Simulation summary

Task: estimate the r²SCAN+U result for Sc2VO5 in P1.
Answer: calculated VBM–CBM gap 0.89 eV

Q: What does r²SCAN+rVV10 give for MgGeS3 in P21/c?
A: The E_above_hull is 83 meV per atom, the energy of cohesion is 3.88 eV per atom and the volumetric mass density is 2.64 g cm⁻³.

Task: estimate the DFT (r2SCAN) result for a (101) slab of tetragonal Zr2YN3 in I4/mmm (terminated by a half-occupied layer of Y, with N beneath).
Answer: vacuum work function 2.80 eV

Task: estimate the DFT (r2SCAN) result for a (0001) slab of trigonal Ni2ZrLaGe2 in P-3m1 (terminated by a half-occupied layer of La, with Ge beneath).
Answer: specific surface energy 1.44 J m-2

Task: estimate the DFT (r2SCAN) result for a (10-11) slab of rhombohedral Al2Ti5C3 in R-3m (Ti-terminated, with Ti and C beneath).
Answer: vacuum work function 3.76 eV

Q: What does DFT (r2SCAN) give for a (100) slab of monoclinic lithium yttrium tungstate (LiYW2O8) in P2/c (terminated by a half-occupied layer of Li, with O beneath, from the bulk band edges)?
A: The ionization energy is 7.57 eV.

Task: estimate the DFT (r2SCAN) result for a (100) slab of orthorhombic RhMg4La in Pmma (Mg-terminated, with Mg and LaMgRh beneath and, on the other side, Mg-terminated, with LaMgRh beneath).
Answer: surface energy γ̄ (mean of top and bottom surfaces) 0.94 J m-2 and half the trace of the mean surface stress tensor (tensile positive) 0.5 N/m

Task: estimate the r²SCAN+rVV10 result for AsSe2 in C2/m.
Answer: monolayer electron affinity χ 4.11 eV, layer thickness d (between outermost atomic centres) 3.08 Å, center-to-center distance between adjacent layers in the bulk 4.94 Å and closest atomic contact between neighboring layers 3.30 Å

Q: What does PBE0 give for a nearest-neighbor Zr_In–C_O pair in bixbyite indium oxide in Ia-3 (remark: the host may rearrange around C_O–Zr_In(+5); C_O–Zr_In(+5) may not be converged; the host may rearrange around C_O(+4))?
A: The E_b for C_O^{4+} + Zr_In^{1+} → (C_O–Zr_In)^{5+} (positive means attraction) is -1.68 eV.

Task: estimate the DFT (r2SCAN) result for a (010) slab of monoclinic zinc arsenate (Zn3(AsO4)2) in P2_1/c (terminated by a half-occupied layer of Zn, with O beneath, from the bulk band edges).
Answer: ionization energy 7.42 eV

Task: estimate the DFT (r2SCAN) result for rhombohedral WSrBa2O6 in R-3.
Answer: enthalpy of formation -2.99 eV per atom

Q: What does DFT (r2SCAN) give for germanium dissolved at low concentration in CuAu-I-type platinum manganese (remark: it replaces Mn)?
A: The solution energy at the solubility limit is 1.00 eV and the ΔV is 2.2 Å³ per solute atom.

Task: estimate the DFT (r2SCAN) result for a (110) slab of cubic ScLaF6 in Fm-3m (terminated by 2 F, with LaScF2 beneath, from the bulk band edges).
Answer: ionization energy 11.16 eV

Task: estimate the hybrid DFT (HSE06) result for a (101) slab of tetragonal ZrBaN2 in P4/nmm (Ba-terminated, with N beneath, from the bulk band edges).
Answer: ionization energy 2.99 eV

Q: What does r²SCAN+rVV10 with HSE06 band edges give for Nd_Ba in orthorhombic SnBa3TeS4 in Cmcm (4c site (0, 0.05, 0.25))?
A: The emission bandwidth at 300 K for hole capture by a center of charge -1 is 0.47 eV.

Q: What does DFT (r2SCAN) give for Hf2O(PO4)2 in Cmce?
A: The nearest-neighbour P–O distance is 1.50 Å and the nearest-neighbour Hf–O distance is 1.93 Å.